NbMo₃ (P4/mmm) by PET-OMat-S (machine-learned potential) -> formation energy from the elements -0.07 eV atom⁻¹
α-GeTe (R3m) by DFT (PBE) -> formation energy from the elements -0.11 eV atom⁻¹; vs experiment: formation enthalpy -7.8 kcal/mol (298 K)
inverse perovskite LiBaF₃ by DFT (LDA) -> formation energy from the elements -3.73 eV atom⁻¹
MgCdTe2 (Cm) by DFT (PBE) -> formation energy from the elements -0.67 eV atom⁻¹
TaNbMo₂ (P2/m) by optB88-vdW -> formation energy from the elements -0.10 eV atom⁻¹
InB₃P₄ (P4̄m2) by PET-OMat-S (machine-learned potential) -> formation energy from the elements -0.13 eV atom⁻¹
Al₂PAs (P4̄m2) by r²SCAN+rVV10 -> formation energy from the elements -0.66 eV atom⁻¹
SnGe₄Si (I4̄m2) by DFT (r2SCAN) -> formation energy from the elements 0.05 eV atom⁻¹
CaAl₂Ge₂ (P3̄m1) by PBE+D3(BJ) -> formation energy from the elements -0.41 eV atom⁻¹
NiSn₂ (P3̄m1) by MACE-MPA-0 (machine-learned potential) -> formation energy from the elements -0.04 eV atom⁻¹
TiTaCu₂ (P6̄m2) by DFT (r2SCAN) -> formation energy from the elements 0.23 eV atom⁻¹
rock-salt SiC by DFT (PBEsol) -> formation energy from the elements 0.38 eV atom⁻¹; vs experiment: SiC (cubic, beta, F-43m): formation enthalpy -65.3 kJ/mol (298.15 K)
Ta₃NbC₂ (P3m1) by PET-OMat-S (machine-learned potential) -> formation energy from the elements -0.60 eV atom⁻¹
NbRu₂ (I4/mmm) by PET-MAD-S 1.6 (machine-learned potential) -> formation energy from the elements -0.01 eV atom⁻¹
CuAu-ordered GaAlN2 (P-4m2) by PET-OMat-S (machine-learned potential) -> formation energy from the elements -0.98 eV atom⁻¹
CdZn₂Se₃ (I4̄m2) by DFT (LDA) -> formation energy from the elements -0.62 eV atom⁻¹